P4 Rh6 Sc1 [P-6], r2SCAN-relaxed structure; r²SCAN + SOC + Boltzmann transport with a constant relaxation time (remark: the same calculation in r2SCAN missed its lab check on Hall coefficients for a constant mean free path; so anisotropic that a polycrystal's value can lie far from the mean); ordinary weak-field Hall coefficient at 295 K (negative if electron-like) (field along a) -9.15 ×10⁻¹⁰ m³/C; ordinary weak-field Hall coefficient at 295 K (negative if electron-like) (field along c) -5.21 ×10⁻¹⁰ m³/C; ordinary weak-field Hall coefficient at 295 K (negative if electron-like) (averaged over directions) -7.84 ×10⁻¹⁰ m³/C
Ge2 Ru2 Y1 [I4/mmm], r2SCAN-relaxed structure; r²SCAN + Boltzmann transport with a constant mean free path (remark: this method missed its lab check); ordinary weak-field Hall coefficient at 295 K (negative if electron-like) (field along a) 2.77 ×10⁻¹⁰ m³/C; ordinary weak-field Hall coefficient at 295 K (negative if electron-like) (field along c) 0.382 ×10⁻¹⁰ m³/C; ordinary weak-field Hall coefficient at 295 K (negative if electron-like) (averaged over directions) 1.98 ×10⁻¹⁰ m³/C
LaNiZn [P-62m], r2SCAN structure; r²SCAN + SOC + Boltzmann transport with a constant mean free path (remark: the same calculation in r2SCAN missed its lab check); ordinary weak-field Hall coefficient at 295 K (negative if electron-like) (field along a) -1.60 ×10⁻¹⁰ m³/C; ordinary weak-field Hall coefficient at 295 K (negative if electron-like) (field along c) 2.78 ×10⁻¹⁰ m³/C; ordinary weak-field Hall coefficient at 295 K (negative if electron-like) (averaged over directions) -0.144 ×10⁻¹⁰ m³/C
Heusler Cu2ScAl, r2SCAN-relaxed structure; PBEsol + Boltzmann transport with a constant relaxation time (remark: the same calculation in r2SCAN missed its lab check on Hall coefficients for a constant mean free path); ordinary weak-field Hall coefficient at 295 K (negative if electron-like) 0.321 ×10⁻¹⁰ m³/C
SrCu2Sn2 [C2/m], r2SCAN structure, axes b < c < a; LAK + Boltzmann transport with a constant relaxation time (remark: the same calculation in r2SCAN missed its lab check on Hall coefficients for a constant mean free path); ordinary weak-field Hall coefficient at 295 K (negative if electron-like) (averaged over directions) 1.67 ×10⁻¹⁰ m³/C
C15b AuBe5, r2SCAN-relaxed structure; PBEsol + Boltzmann transport with a constant mean free path (remark: the same calculation in r2SCAN missed its lab check); ordinary weak-field Hall coefficient at 295 K (negative if electron-like) -1.32 ×10⁻¹⁰ m³/C
Ca3 Tl5 [Cmcm], r2SCAN-relaxed structure, b < a < c; HSE06 + Boltzmann transport with a constant mean free path (remark: the same calculation in r2SCAN missed its lab check; a component's sign depends on the scattering that is assumed); ordinary weak-field Hall coefficient at 295 K (negative if electron-like) (field along a) -6.28 ×10⁻¹⁰ m³/C; ordinary weak-field Hall coefficient at 295 K (negative if electron-like) (field along b) 1.65 ×10⁻¹⁰ m³/C; ordinary weak-field Hall coefficient at 295 K (negative if electron-like) (field along c) 0.431 ×10⁻¹⁰ m³/C; ordinary weak-field Hall coefficient at 295 K (negative if electron-like) (averaged over directions) -1.40 ×10⁻¹⁰ m³/C
B20 Na3 [Cmmm], DFT-r2SCAN optimised structure, c_0 < a_0 < b_0; HSE06 + Boltzmann transport with a constant relaxation time (remark: the same calculation in r2SCAN missed its lab check on Hall coefficients for a constant mean free path; a component's sign depends on the scattering that is assumed; so anisotropic that a polycrystal's value can lie far from the mean); ordinary weak-field Hall coefficient at 295 K (negative if electron-like) (field along a) 23.5 ×10⁻¹⁰ m³/C; ordinary weak-field Hall coefficient at 295 K (negative if electron-like) (field along b) 5.10 ×10⁻¹⁰ m³/C; ordinary weak-field Hall coefficient at 295 K (negative if electron-like) (field along c) 12.0 ×10⁻¹⁰ m³/C; ordinary weak-field Hall coefficient at 295 K (negative if electron-like) (averaged over directions) 13.6 ×10⁻¹⁰ m³/C
beta-LiPb [Pm-3m], r2SCAN structure; r²SCAN + SOC + Boltzmann transport with a constant relaxation time (remark: the same calculation in r2SCAN missed its lab check on Hall coefficients for a constant mean free path; the lattice has imaginary phonons at 295 K in one or more functionals); ordinary weak-field Hall coefficient at 295 K (negative if electron-like) -0.570 ×10⁻¹⁰ m³/C
Ga1 Ni1 Y1 [Pnma], r2SCAN-relaxed structure, b < a < c; r²SCAN + SOC + Boltzmann transport with a constant relaxation time (remark: the same calculation in r2SCAN missed its lab check on Hall coefficients for a constant mean free path; a component's sign depends on the scattering that is assumed); ordinary weak-field Hall coefficient at 295 K (negative if electron-like) (field along a) -1.03 ×10⁻¹⁰ m³/C; ordinary weak-field Hall coefficient at 295 K (negative if electron-like) (field along b) -5.94 ×10⁻¹⁰ m³/C; ordinary weak-field Hall coefficient at 295 K (negative if electron-like) (field along c) 0.639 ×10⁻¹⁰ m³/C; ordinary weak-field Hall coefficient at 295 K (negative if electron-like) (averaged over directions) -2.11 ×10⁻¹⁰ m³/C
anti-post-perovskite V3PN, relaxed using the r2SCAN functional, a the shortest axis and b the longest; r²SCAN + Boltzmann transport with a constant relaxation time (remark: this method missed its lab check on Hall coefficients for a constant mean free path); ordinary weak-field Hall coefficient at 295 K (negative if electron-like) (field along a) -1.53 ×10⁻¹⁰ m³/C; ordinary weak-field Hall coefficient at 295 K (negative if electron-like) (field along b) -3.04 ×10⁻¹⁰ m³/C; ordinary weak-field Hall coefficient at 295 K (negative if electron-like) (field along c) -4.32 ×10⁻¹⁰ m³/C; ordinary weak-field Hall coefficient at 295 K (negative if electron-like) (averaged over directions) -2.96 ×10⁻¹⁰ m³/C
Cu2TiAl [Fm-3m], r2SCAN structure; PBEsol + Boltzmann transport with a constant relaxation time (remark: the same calculation in r2SCAN missed its lab check on Hall coefficients for a constant mean free path); ordinary weak-field Hall coefficient at 295 K (negative if electron-like) -2.09 ×10⁻¹⁰ m³/C